Simulation summary

The (100) surface of Cl4 Cs2 Mg1 (I4/mmm, #139) (7.6 Å thick layer) was studied in hybrid DFT (HSE06), where its mean distance to the closest neighbouring atom equals 2.781 Å, its separation of the film's two opposite outermost atomic planes equals 5.381 Å and its smallest interatomic separation equals 2.434 Å. The (100) surface of Bi1 Lu1 O3 (Pnma, #62) (12.2 Å thick layer) was studied in hybrid DFT (HSE06), where its mean distance to the closest neighbouring atom equals 2.154 Å, its separation of the film's two opposite outermost atomic planes equals 11.01 Å and its smallest interatomic separation equals 2.099 Å. The (101) surface of Zr4GeSi (P4/mcc) (6.2 Å film) was studied in DFT (r2SCAN), where its mean distance to the closest neighbouring atom equals 2.756 Å, its separation of the film's two opposite outermost atomic planes equals 4.670 Å and its smallest interatomic separation equals 2.666 Å. The (110) surface of ordered Ba$_{0.5}$Sr$_{0.25}$Ca$_{0.25}$ (F$\bar{4}$3m, #216) (13.3 Å thick layer) was studied in DFT (r2SCAN), where its mean distance to the closest neighbouring atom equals 4.048 Å, its separation of the film's two opposite outermost atomic planes equals 10.24 Å and its smallest interatomic separation equals 3.961 Å. Within DFT (r2SCAN), the (10$\bar{1}$0) surface of Pt2 Sn1 Y1 (P6$_3$/mmc, #194) (7.8 Å thick layer) is found to have a mean distance to the closest neighbouring atom of 2.719 Å, a separation of the film's two opposite outermost atomic planes of 6.132 Å and a smallest interatomic separation of 2.636 Å. Within DFT-PBEsol, a (110) thin film of Cu2 In1 Zr1 (thickness ~9 Å, Au replacing the outermost Cu atoms) is found to have a mean distance to the closest neighbouring atom of 2.724 Å, a separation of the outermost nuclei along the surface normal of 7.716 Å and a nearest-neighbour distance from a substitution site to the rest of the slab of 2.771 Å. The (110) surface of Hf1 Pd1 Ta1 Ti1 (P4mm, #99) (4.6 Å thick layer) was studied in DFT (r2SCAN), where its mean distance to the closest neighbouring atom equals 2.620 Å, its separation of the film's two opposite outermost atomic planes equals 2.458 Å and its smallest interatomic separation equals 2.576 Å. The (110) surface of Ga2 Rh1 Sc3 (P4/mmm, #123) (9.3 Å thick layer) was studied in DFT (r2SCAN), where its mean distance to the closest neighbouring atom equals 2.787 Å, its separation of the film's two opposite outermost atomic planes equals 7.278 Å and its smallest interatomic separation equals 2.590 Å. Within DFT (r2SCAN), the (001) surface of FeB-type HfSi (Pnma) (5.2 Å film) is found to have a mean distance to the closest neighbouring atom of 2.543 Å, a separation of the film's two opposite outermost atomic planes of 4.186 Å and a smallest interatomic separation of 2.395 Å. The (100) surface of Cd1 S4 Se1 Zn4 (I$\bar{4}$m2, #119) (3.9 Å thick layer) was studied in hybrid DFT (HSE06), where its mean distance to the closest neighbouring atom equals 2.294 Å and its smallest interatomic separation equals 2.253 Å. Within DFT (r2SCAN), the (101) surface of Sc5Zn4Al (P4/mmm) (6.5 Å film) is found to have a mean distance to the closest neighbouring atom of 2.807 Å, a separation of the film's two opposite outermost atomic planes of 5.874 Å and a smallest interatomic separation of 2.732 Å. The (11$\bar{2}$0) surface of Au1 C2 S1 V4 (P$\bar{6}$m2, #187) (6.0 Å thick layer) was studied in DFT (r2SCAN), where its mean distance to the closest neighbouring atom equals 2.091 Å, its separation of the film's two opposite outermost atomic planes equals 5.514 Å and its smallest interatomic separation equals 1.899 Å. Within hybrid DFT (HSE06), the (001) surface of inverse perovskite Ba$_3$GeO (Pnma, #62) (11.2 Å thick layer) is found to have a mean distance to the closest neighbouring atom of 2.790 Å, a separation of the film's two opposite outermost atomic planes of 10.31 Å and a smallest interatomic separation of 2.499 Å. Within DFT (r2SCAN), the (10-10) surface of Zr3IrNi2Zn3 (P-62m) (12.2 Å film) is found to have a mean distance to the closest neighbouring atom of 2.561 Å, a separation of the film's two opposite outermost atomic planes of 10.53 Å and a smallest interatomic separation of 2.478 Å. The (101) surface of Cu2 Pd1 Sc2 (I4/mmm, #139) (9.6 Å thick layer) was studied in DFT (r2SCAN), where its mean distance to the closest neighbouring atom equals 2.614 Å, its separation of the film's two opposite outermost atomic planes equals 8.689 Å and its smallest interatomic separation equals 2.472 Å. Within hybrid DFT (HSE06), the (001) surface of Br3 Fe1 Tl1 (Pnma, #62) (22.6 Å thick layer) is found to have a mean distance to the closest neighbouring atom of 2.725 Å, a separation of the film's two opposite outermost atomic planes of 21.41 Å and a smallest interatomic separation of 2.509 Å. The (100) surface of In5 Sr1 (Cmmm, #65) (9.4 Å thick layer) was studied in DFT (r2SCAN), where its mean distance to the closest neighbouring atom equals 3.190 Å, its separation of the film's two opposite outermost atomic planes equals 7.383 Å and its smallest interatomic separation equals 3.037 Å. Within DFT (r2SCAN), the (001) surface of Ni4 P2 Ti1 (P4$_2$/mnm, #136) (5.3 Å thick layer) is found to have a mean distance to the closest neighbouring atom of 2.247 Å, a separation of the film's two opposite outermost atomic planes of 3.709 Å and a smallest interatomic separation of 2.181 Å. The (10$\bar{1}$0) surface of Cu1 Fe3 Sc2 (P6$_3$/mmc, #194) (4.2 Å thick layer) was studied in DFT (r2SCAN), where its mean distance to the closest neighbouring atom equals 2.458 Å, its separation of the film's two opposite outermost atomic planes equals 2.904 Å and its smallest interatomic separation equals 2.263 Å. Within HSE06+D3, a nanosheet of Hf3 S5 Te1 (P31m, #157) (2-layer stack) is found to have a mean distance to the closest neighbouring atom of 2.568 Å, a separation of the outermost nuclei along the surface normal of 9.698 Å and an average layer-to-layer distance of 6.401 Å. Within DFT (r2SCAN), the (100) surface of Ag4 Al7 (C2/m, #12) (9.1 Å thick layer) is found to have a mean distance to the closest neighbouring atom of 2.699 Å, a separation of the film's two opposite outermost atomic planes of 7.861 Å and a smallest interatomic separation of 2.663 Å. Within DFT (r2SCAN), the (100) surface of nickel monosilicide (Pmmn, #59) (8.8 Å thick layer) is found to have a mean distance to the closest neighbouring atom of 2.295 Å, a separation of the film's two opposite outermost atomic planes of 7.264 Å and a smallest interatomic separation of 2.245 Å. The (100) surface of Co1 Ti2 (I4/mcm, #140) (5.8 Å thick layer) was studied in DFT (r2SCAN), where its mean distance to the closest neighbouring atom equals 2.378 Å, its separation of the film's two opposite outermost atomic planes equals 4.491 Å and its smallest interatomic separation equals 2.308 Å. The (100) surface of Ge3 Rh1 Sr1 (I4mm, #107) (8.8 Å thick layer) was studied in DFT (r2SCAN), where its mean distance to the closest neighbouring atom equals 2.600 Å, its separation of the film's two opposite outermost atomic planes equals 6.680 Å and its smallest interatomic separation equals 2.397 Å.